First-principles data

TaNb3As2P2 (C2), Se substitutional on P, Se doping level: 25%; PBEsol; density of states within about 0.4 eV of the Fermi level: 0.303 states/eV per atom
Cu5ZnO8 (F-43m); N12; density of states within about 0.4 eV of the Fermi level: 0.630 states/eV per atom; spin polarisation near the Fermi level: 32.13 %; largest spin moment on one atom: 0.632 μB
AlB2-type zirconium boride, Sb substitutional on Zr, Sb doping level: 12.5%; PBEsol; density of states within about 0.4 eV of the Fermi level: 0.162 states/eV per atom
La8As3PSe4 (R-3m), Br substitutional on Se (site 1 of 2), 1 out of 8; HSE06; density of states within about 0.4 eV of the Fermi level: 0.358 states/eV per atom
CaMg2Au2 (I4/mmm), Sr substituting for Ca, 1 in 5; HSE06; density of states within about 0.4 eV of the Fermi level: 0.374 states/eV per atom
Pd5BiSe2, atomically thin sheet; PBEsol; density of states within about 0.4 eV of the Fermi level: 0.600 states/eV per atom
V4Al5 (I4/mmm), W substitutional on vanadium, 1 out of 12; BEEF-vdW; density of states within about 0.4 eV of the Fermi level: 0.744 states/eV per atom
FeSi2 (P4/mmm), Ni substituting for Si, 1 in 16; vdW-DF3-opt2; density of states within about 0.4 eV of the Fermi level: 0.394 states/eV per atom
TiTaPtAl3 (Amm2); PBEsol; density of states within about 0.4 eV of the Fermi level: 0.481 states/eV per atom
Ni2GaGeO6 (R3), neutral O vacancy defect (site 1 of 2), 40 atoms per supercell; PBEsol; density of states within about 0.4 eV of the Fermi level: 0.244 states/eV per atom; spin polarisation near the Fermi level: 46.00 %; net spin moment of the cell: 11.45 μB; largest spin moment on one atom: 1.389 μB
Zr3NbC4 (Cmmm), B substituting for C (next to 2 Nb and 4 Zr), 6.25% B; HSE06; density of states within about 0.4 eV of the Fermi level: 0.171 states/eV per atom
CsAgCl3 (I4/mmm), neutral Ag antisite on the Cl site (5-fold site), 40 atoms per supercell; r²SCAN; density of states within about 0.4 eV of the Fermi level: 0.247 states/eV per atom